DFT results

amorphous HfO2 with 6.7 OH per nm², reaction O-H* + Hf(NMe2)4 → O-Hf(NMe2)3* + HNMe2 (Hf(NMe2)4 = tetrakis(dimethylamido)hafnium) at a full inhibitor layer of FC6H4NH2 (bound by FC6H4NH2 + OH* → C6H5NF* + H2O; 3.3 per nm²), less one molecule per cell,, 1.19 nm² cell, gas at 10 Pa by transition-state theory on optB88-vdW//r2SCAN+rVV10 (remark: not checked against measurements; one patch of a glass that a learned potential made; with estimated vibrations) → log10(r_net / s⁻¹) per site at 150 °C, competing reactions neglected 1.4, log10(r_net / s⁻¹) per site at 250 °C, competing reactions neglected 0.5, log10(r_net / s⁻¹) per site at 350 °C, competing reactions neglected -0.5
Mo(110) (clean surface), reaction MoO2Cl2 → MoO2Cl* + Cl* at a full inhibitor layer of iodoethane (bound by EtI → C2H5* + I*; 2.6 per nm²), less one molecule per cell,, 1.54 nm² cell, gas at 10 Pa by transition-state theory on optB88-vdW//r2SCAN+rVV10 (remark: not checked against measurements; an upper limit; its electronic state is in doubt; the inhibitors move aside, over an unknown barrier; with estimated vibrations) → log10(r_net / s⁻¹) per site at 250 °C, competing reactions neglected 4.2, log10(r_net / s⁻¹) per site at 400 °C, competing reactions neglected 4.2, log10(r_net / s⁻¹) per site at 550 °C, competing reactions neglected 4.1